Computed values

HSE06 run on Sn2P2S6 (space group P21/c) finished: theoretical band gap = 2.4 eV